Formula	Space group	Functional	Result
CsNaHf₂Ta₃₂Bi₄	P4mm	r²SCAN+rVV10	ρ 14.64 g/cc; energy above the lowest-energy combination of other phases 61 meV atom⁻¹; Fermi-level density of states 1.07 per eV per atom
Hg2Ta2O7	P3121	r²SCAN	ρ 10.07 g/cc; energy above the lowest-energy combination of other phases 40 meV atom⁻¹; cohesive energy Ec 5.45 eV/atom
Sr2Ca3V3O13	P-3	r²SCAN+U	ρ 3.69 g/cc; energy above the lowest-energy combination of other phases 12 meV atom⁻¹
VRu₃Ir₂	P1	r²SCAN	ρ 15.02 g/cc; energy above the lowest-energy combination of other phases -3 meV atom⁻¹; cohesive energy Ec 6.60 eV/atom; Fermi-level density of states 0.61 per eV per atom